Simulation summary

RPBE + harmonic transition-state theory on rescaled r2SCAN geometries and vibrations predicts that H migration by the interstitial mechanism in VC (Fm-3m) (no tunneling, under 1 bar of H2, as if the solution stayed dilute and no compound formed) (remark: not checked against measurements; run without spin, though r2SCAN would give the crystal moments) has a log10 of the permeability in atoms/(m s) (100 °C) of -8.4, a log10 of the permeability in atoms/(m s) (400 °C) of 4.1 and a log10 of the permeability in atoms/(m s) (800 °C) of 9.9.

r2SCAN+rVV10//PBE0-D3(BJ) gives the gas-phase reaction SiF2(CH3)2 → SiF2CH3 + CH3 a reaction enthalpy at 298 K of 381.6 kJ/mol.

ωB97M-V//PBE0-D3(BJ) gives the gas-phase reaction TaCl4(OH) → TaCl4 + OH (remark: not checked against measurements) a bond dissociation enthalpy at 298 K of 411.7 kJ/mol, a Gibbs energy of reaction at 298 K and 1 bar of 365 kJ/mol, a Gibbs energy of reaction at 500 K and 1 bar of 335 kJ/mol and a Gibbs energy of reaction at 700 K and 1 bar of 305 kJ/mol.

ωB97X-D3(BJ) gives gaseous BH(NEtMe)⁺ (singlet, cation of: (ethylmethylamido)hydridoboron) a Hirshfeld charge on the B atom of 0.46 e, a Hirshfeld charge on the lone H on the central B of 0.06 e and a Hirshfeld charge on the ethylmethylamido ligand of 0.49 e.

harmonic transition-state theory on optB88-vdW//rev-vdW-DF2 predicts that CH3CH* → CH2CH* + H* on the Si-terminated NbSi2(10-12) surface (remark: the same calculation in rev-vdW-DF2 missed its lab check on barriers) has a log10 of the forward rate constant in s⁻¹ (200 °C) of 6.9, a log10 of the forward rate constant in s⁻¹ (300 °C) of 7.9, a log10 of the forward rate constant in s⁻¹ (400 °C) of 8.6 and a log10 of the backward rate constant in s⁻¹ (300 °C, per site at unit coverages) of 7.4.

rev-vdW-DF2//r2SCAN+rVV10 gives bis(cyclopentadienyl)dimethylhafnium adsorbed on a full inhibitor layer of aniline (bound by aniline + OH* → C6H6N* + H2O; 4.2 per nm²) on a-HfO2 slab with 6.7 surface OH per nm² (1.19 nm² supercell) (remark: not checked against measurements; one patch of a glass that a learned potential made) a molecular adsorption energy (negative if bound) of -0.58 eV.

ωB97M-V//ωB97X-D3(BJ) gives the Cl⁻ + InCl(OH2)⁺ ion-pair channel of gas-phase InCl2(OH2) under electron impact (remark: not checked against measurements) a thermochemical threshold energy at 0 K of 7.12 eV.

B3LYP-D4/C-PCM predicts that the third transition state in the aqueous cleavage of the Si-N bond of Si(NH2)2(OH)-NHSiH3 (a cluster model of silicon nitride) by H2O2 (keeping its O-O bond) (3 further explicit waters, etchant at 1 mol/L, associative path; at this point: H transfer) has a Si-N distance (bond to the leaving group) of 1.997 Å and a magnitude of the imaginary frequency of 557 cm-1.

B2GP-PLYP-D3(BJ)//ωB97X-D3(BJ) predicts that the gas-phase dissociative ionization e⁻ + InH2(OiPr) → InH(OiPr)⁺ + H + 2 e⁻ (remark: not checked against measurements) has a thermochemical threshold energy at 0 K of 9.52 eV.

DFT (r2SCAN) predicts that migration of the Au interstitial in carbon (Fd-3m) (path: the lowest for long-range travel, charge -1) (remark: this method missed its lab check) has a migration volume (positive if pressure raises the barrier) of 1.3 Å³, a slope of the migration barrier with tensile biaxial strain in the (001) plane (minimum over orientations) of -119 meV/%, a slope of the migration barrier with tensile biaxial strain in the (001) plane (maximum over orientations) of -2 meV/%, a slope of the migration barrier with tensile strain under uniaxial stress along [110] (minimum over orientations) of -442 meV/% and a slope of the migration barrier with tensile strain under uniaxial stress along [110] (maximum over orientations) of 372 meV/%.

rev-vdW-DF2 predicts that a Mo monomer on the bare TiN(111) surface with Ti termination (remark: the same calculation in r2SCAN+rVV10 missed its lab check on metal adatoms; the program warned about an electronic state) has an adsorption energy from the free atom (negative if bound) of -4.927 eV.

harmonic transition-state theory on rev-vdW-DF2 predicts that the surface reaction Al(CH3CH(CH3)O)(C2H5)(ads) → Al(C2H5)(ads) + CH3CH(CH3)O(ads) on the Al termination of Al3Ti(110) (remark: this method missed its lab check on barriers; the saddle has no imaginary mode on a rigid slab) has a log10 of the forward rate constant in s⁻¹ (200 °C) of 7.2, a log10 of the forward rate constant in s⁻¹ (300 °C) of 8.1, a log10 of the forward rate constant in s⁻¹ (400 °C) of 8.8 and a log10 of the backward rate constant in s⁻¹ (300 °C, per site at unit coverages) of 10.7.